Computed values

- Cu2 Mg1 Sr1 [P63/mmc]: PET-OMat-S (machine-learned potential) elastic constant C44 11.14 GPa, Hill-averaged Poisson ratio 0.318, longitudinal sound speed in the polycrystalline material 3.655 km s⁻¹, polycrystalline shear wave velocity 1.889 km s⁻¹, θ_D^el 221.0 K
- C40 TaGe2, +1.5% [0001]/[1-100] shear strain: vdW-DF-C09 calculated electronic band gap 0.00 eV; vs measured: unstrained TaGe2 (C40, P6222): band gap 0 eV (a metal, no gap)
- Ba2HgTe2F2 [P-4m2]: r2SCAN enthalpy of formation -2.47 eV atom⁻¹
- GaO [Immm], at 2 GPa: GFN1-xTB (tight binding) (remark: doubtful: it relaxed to a cell whose proportions differ from the given one's by over 8%) atomic volume 14.2 A^3/atom
- Ag2 I4 Se1 [I4/m]: PBEsol K_0 12 GPa
- Zr2Al [I4/mcm]: r2SCAN lowest zone-center optical phonon frequency (negative if imaginary) 103.0 cm^-1
- Hf3 O8 Sr2 [C2/m], external pressure of 1.5 GPa: PBEsol atomic volume 14.7 A^3/atom
- Au1 Hf4 Rh1 [P4/mmm]: PBEsol enthalpy of formation -0.53 eV atom⁻¹
- rock-salt MgSe: PBEsol maximum zone-centre phonon frequency ω_max of the modelled cell 223.0 cm^-1
- TiSi2C3 [P3m1], on the lattice of TaSi2C3: PBEsol calculated electronic band gap 1.11 eV
- Ca2BiSb2 [Immm], -2.4% biaxial strain in the (100) plane: rMS-RPBEl electronic DOS in a window of about ±0.2 eV centered on the Fermi energy 0.395 states/eV per atom, strain energy 7.073 meV per atom, avg. in-plane stress (+ = tension) -1.452 GPa
- HfSnTe3S [P-1]: rVV10 (remark: doubtful: it relaxed to a cell whose proportions differ from the given one's by over 8%) electronic DOS in a window of about ±0.4 eV centered on the Fermi energy 0.513 states/eV per atom, excess enthalpy over a mechanical mixture of C2/m HfSnS4 and C2/m HfSnTe4 -0.732 meV per atom
- Hg2ZnSe3 [P3m1], at 4 GPa: HSEsol calculated electronic band gap 0.45 eV
- Ge2 La1 Pd1 Si1 [I4mm]: MACE-MPA-0 (machine-learned potential) Hill-averaged shear modulus G_H 38.13 GPa, modulus of elasticity (Hill average) 100.4 GPa, elastic constant C11 134.8 GPa, elastic constant C12 63.43 GPa, elastic constant C13 69.62 GPa, elastic constant C33 145.0 GPa
- Hg2 Se3 Te1 Zn2 [Cm], -1.2% isotropic strain within the (001) plane: PET-MAD-S 1.6 (machine-learned potential) lowest zone-center optical phonon frequency (negative if imaginary) 19.44 cm^-1
- MoW2Rh5 [Amm2]: PBEsol K_0 313 GPa
- Ba2 In1 Zn1 [Fm-3m]: r2SCAN (remark: without LO-TO splitting) ω_max(Γ) 94 cm^-1
- Mg2BeHg3Se3Te3 [Cm]: HSE06 calculated smallest valence-to-conduction band gap at the same k-point 0.959 eV
- NaScSTe [Cc]: PBEsol (remark: doubtful: it relaxed to a cell whose proportions differ from the given one's by over 8%; without LO-TO splitting) ω_max(Γ) 313 cm^-1
- Al2 B1 Ga2 P5 [R3m], +1.5% (10-10) biaxial strain, out-of-plane dimension fixed: r2SCAN strain energy 6.157 meV per atom, avg. in-plane stress (+ = tension) 3.399 GPa
- montroydite (HgO) [Pnma], +3.38% shear strain between [100] and [001]: PET-OMAD-S+D3(BJ) (machine-learned potential) (remark: without LO-TO splitting) ω_max(Γ) 576 cm^-1
- Fe2CoGe [P4/mmm]: optB88-vdW electronic DOS in a window of about ±0.2 eV centered on the Fermi energy 0.963 states/eV per atom, average Fermi velocity 1.830 10⁵ m/s, spin polarization P close to the Fermi level -71.34 %, largest single-site spin moment (m_max) 2.290 μB
- Ga1 Si1 Ti1 [Cmcm], +2.4% isotropic strain within the (001) plane: r2SCAN-L atomic volume 15.5 A^3/atom
- Al2 Ga1 N3 [Imm2], uniaxial strain ε = +1.5% along [001]: r2SCAN distance from Ga to its farthest first-shell neighbor 1.964 Å, mean transverse normal strain -0.511 %
- HPbSeCl [C2/m], +3% biaxial strain in the (001) plane, other dimensions held: r2SCAN+rVV10 (remark: without LO-TO splitting) ω_max(Γ) 2382 cm^-1
- Sb1 Y1 Zr1 [P4/nmm]: r2SCAN mass density 6.549 g/cc, average nearest-neighbor distance 3.080 Å, cell length a 4.311 Å, lattice constant c 8.236 Å, average Sb-site bond length (9 nearest neighbors) 3.104 Å
- Pt2 Ta1 [Cmcm], uniaxial strain ε = -1.5% along [100]: PBEsol lowest zone-center optical phonon frequency (negative if imaginary) 62.35 cm^-1
- C40 VSi2 [P6222], uniaxial strain ε = +1.2% along [11-20]: r2SCAN lattice constant c 6.311 Å, mass density 4.704 g/cc, average nearest-neighbor distance 2.471 Å, minimum distance from Si to its nearest neighbors 2.461 Å, distance from Si to its farthest first-shell neighbor 2.675 Å, mean transverse normal strain -0.147 %; vs measured: unstrained VSi2 (C40, P6222): a = 4.58, c = 6.37 Å; unstrained VSi2 (hexagonal, P6222): density 4.7 g/cm³
- Rb2PtP2 [Cmcm], on the lattice of Cs2PtP2: HSE06 calculated smallest valence-to-conduction band gap at the same k-point 1.732 eV
- orthorhombic LaTaO4, +3% (100) biaxial strain, out-of-plane dimension fixed: SG4 calculated electronic band gap 3.42 eV
- Al5 Rh4 Ru1 [P4/mmm]: MS0 enthalpy of formation -1.17 eV atom⁻¹
- Cu2 Ge1 Mg1 Se4 [I-42m], uniaxial strain ε = +3% along [001]: HSE06 calculated electronic band gap 1.24 eV